Calculated properties

HSE06 gives ordered Ta2W0.5Mo0.5 (110) (space group P4/mmm, #123) (film 9.1 angstroms in thickness) a theoretical VBM–CBM gap of 0.0 eV.

HISS gives a slab model of the (110) surface of Zr3AlN (ca. 10 Å thick) a theoretical VBM–CBM gap of 0.0 eV.

HSE06 gives In3NPSb (space group Cm, #8) a theoretical VBM–CBM gap of 0.0 eV.

r²SCAN-L predicts that Li5CuO4 (100) (space group P-1, #2) (film 13.2 angstroms in thickness) has a theoretical VBM–CBM gap of 1.2 eV.

HSE03 predicts that potassium manganese chloride (space group P4/mbm, #127) (remark: not the ground state) has a theoretical VBM–CBM gap of 3.7 eV.

HSE12s gives the (010) surface of Cd4SSe3 (space group C2/m) (5.9 Å film) a theoretical VBM–CBM gap of 0.0 eV.

HSE06 gives Au4Al3 (space group I4/mmm, #139) a theoretical VBM–CBM gap of 0.0 eV.

HISS+SOC gives a 2D form of SbTeCl (space group P3m1, #156) (number of layers: 3) a theoretical VBM–CBM gap of 0.0 eV.